Calculated properties

DD-PBE0 run on GaScAl₂N₄ (Cm) finished: calculated lowest direct bandgap = 3.321 eV
PET-MAD-S 1.6 (machine-learned potential) run on Y₄HfZrN₆ (C2/m), -3.6% (001) biaxial strain finished: volume per atom = 13 Å³ per atom
r²SCAN run on K₂PdH₆ (Fm3̄m) finished: lowest Γ-point phonon frequency excluding acoustic modes (imaginary reported as negative) = 117.9 cm^-1, average high-frequency dielectric constant = 2.750, long-wavelength refractive index n∞ averaged over polarisation directions = 1.658, birefringence n∥ − n⊥ relative to the optic axis = 0.000
GGA-PBEsol run on WPt₂Cu (P4/mmm) finished: single-crystal elastic constant C13 = 204.7 GPa, single-crystal elastic constant C33 = 334.2 GPa, single-crystal elastic constant C44 = 146.0 GPa, Hill-averaged Poisson ratio = 0.298, vL (polycrystal) = 4.733 km/s, transverse elastic wave velocity in the polycrystal = 2.538 km/s